Computed values

formula & symmetry & system & functional & remark & result \\
\hline
BN & F-43m, #216 & nearest-neighbor Si$_\text{B}$–V$_\text{B}$ pair, charge -1, spin 1/2, about Cs symmetry, nucleus: N with 4 B at 1.56 to 1.58 Å, 2.43 Å from the atom with the most spin, mean of 2 alike & PBEsol on HSE06 geometries & - & ¹⁴N Fermi contact hyperfine constant 6.71 MHz; axial part b of the ¹⁴N hyperfine interaction (A∥ = a$_{iso}$ + 2b) 2.48 MHz; quadrupolar coupling constant C$_{Q}$ for nitrogen-14 0.08 MHz; net unpaired spin inside the atomic Voronoi polyhedron 0.040 electrons \\
pristine aluminum (111) substrate & - & surface Al atom (bonded to 9 Al, and to F of the adsorbate; 0.3 Å above the adsorbate-free surface's top heavy atom; one of 3 alike) beside intact adsorbed MoF6, surface concentration Γ = 0.91 nm⁻² & r²SCAN on r²SCAN+rVV10 geometries & at best metastable, as a reacted form is lower & net Bader charge of the aluminum atom in the ground state 0.69 e; final-state Bader charge of Al, including the core-hole charge -0.53 e; CLS_max − CLS_min for Al 2p3/2 over like atoms (initial state) 0.05 eV \\
freestanding HfO$_{2}$ membrane with (100) faces and 6 cation layers, derived from the polar oIII polymorph (Pca2_1) & - & polar axis along c, 1×2 cell, no passivation, 1 Hf replaced by Mg with 1 vacant O site(s) per 51 Å² cell, dopants in the middle layers & r²SCAN+rVV10 & not checked against measurements; the doped film is only metastable; the k-mesh can miss a band edge & ionization energy of the surface with the higher vacuum level 7.67 eV; lower of the two faces' vacuum levels minus the valence band edge energy 7.44 eV; electron affinity χ on the side with the higher vacuum level 3.64 eV; electron affinity E$_{ea}$ of the termination with the lower vacuum energy 3.41 eV; theoretical band-gap energy (counting any surface states) 4.03 eV \\
GaP & F-43m, #216 & Cu_Ga substitutional defect at a 30° Shockley partial with Ga core, Burgers vector 1/6⟨112⟩, line along ⟨110⟩, glide plane (111), core structure: glide set, with its core atoms paired along the line, one defect per 15.4 Å of line & r2SCAN & not checked against measurements & charge transition level ε(0/-2) at the dislocation core, relative to the bulk VBM 1.30 eV; charge transition level ε(+1/0) in the bulk, relative to the VBM 0.02 eV; charge transition level ε(0/-1) in the bulk, relative to the VBM 0.19 eV; charge transition level ε(-1/-2) in the bulk, relative to the VBM 0.63 eV \\
Mg/Mo co-substituted Pca2₁ HfO$_{2}$ (Mg on 6.25% of cation sites, Mo on 6.25% of cation sites) & - & stress-free, one Hf$_{28}$Mg$_{2}$Mo$_{2}$O$_{64}$ SQS, homogeneous ferroelectric reversal along the tetragonal-mediated path & r2SCAN & not checked against measurements; the tetragonal structure is distorted & energy barrier for polarization reversal 46.7 meV per formula unit; E$_{reversed}$ − E$_{initial}$ (dopants fixed in place) -1.6 meV per formula unit; half the switched polarization along c 51.1 μC/cm² \\
baddeleyite-type HfO$_{2}$ & - & nearest-neighbor Nb$_\text{Hf}$–V$_\text{O}$ pair, charge -1, spin 1, on the O site with 4 Hf at a mean 2.20 Å, about C1 symmetry, nucleus: Hf with 7 O at 2.04 to 2.28 Å, 3.32 Å from the atom with the most spin & PBEsol on HSE06 geometries & - & net unpaired spin inside the atomic Voronoi polyhedron 0.010 electrons \\
Pca2₁ HfO$_{2}$ with 6.25% Nd on cation sites, compensated by vacancies on 1.56% of O sites & - & (001) film, 0% biaxial strain, Hf$_{30}$Nd$_{2}$O$_{63}$ SQS cell, single domain, axis 1 = long axis, axis 3 ∥ P (fluorite reference) & r²SCAN+rVV10 & - & clamped-ion piezoelectric constant e33 0.58 C/m²; piezoelectric tensor component e33, internal-displacement contribution -2.07 C/m²; elastic constant C33 without internal-strain relaxation 439 GPa \\
reaction HfI4* + Si* → HfI3* + SiI* on Si-terminated HfSi(210) (axes b < c < a) & - & - & rev-vdW-DF2 & this method puts whole depositions too far uphill & reaction energy for separately adsorbed reactants and products 0.39 eV \\
α-cristobalite SiO2(101) with 4.9 single silanols per nm² & - & band of the wag of CH2 bonded to C and Zn (mixed with the rock of CH3 bonded to C; one mode per cell) at the reacting site after the step Hf-O-H* + ZnEt2 → Hf-O-ZnEt* + C2H6 (earlier: HfCl4 binds at O-H and loses Cl as HCl, then H2O replaces the grafted group's Cl with OH, releasing HCl (three times)), 1.6 nm² cell & PBEsol & not checked against measurements; another conformer than in r2SCAN+rVV10; the product may have lower forms; rough, from few k-points & absolute IR intensity A per cell (E ∥ surface, both directions summed) 10 km/mol \\
zinc-blende GaAs & F-43m & Tc on Ga's site, in its lowest form at each charge & r2SCAN & - & relaxation volume of the defect with charge 0 -1.6 Å^3; dE_f/dε for biaxial strain in the (001) plane, tension positive, q = 0 8 meV/%; dE_f/dε (uniaxial stress ∥ [110], tensile ε > 0, q = 0) 4 meV/% \\
ligand-exchange pathway from ZrF$_{4}$ + SiH(CH$_{3}$)$_{3}$ to ZrHF$_{3}$ + SiF(CH$_{3}$)$_{3}$ in the gas phase & - & - & ωB97M-V//ωB97X-D3(BJ) & not checked against measurements & Δ$_{r}$H(298 K) 61.9 kJ/mol; reaction free energy ΔG at 100 °C and 1 bar 57.7 kJ/mol; reaction free energy ΔG at 200 °C and 1 bar 56.5 kJ/mol; reaction free energy ΔG at 300 °C and 1 bar 55.3 kJ/mol; reaction free energy ΔG at 400 °C and 1 bar 54.0 kJ/mol \\
RhSi & Pnma, #62 & isolated 1.28 nm thick (001) slab, 16 atomic layers thick, Si surface and Rh subsurface layers on each side, 0.93 Å apart before relaxation & PBEsol + non-self-consistent spin-orbit coupling on rescaled r²SCAN geometries & - & density of states at the Fermi level 0.433 states/(eV atom) \\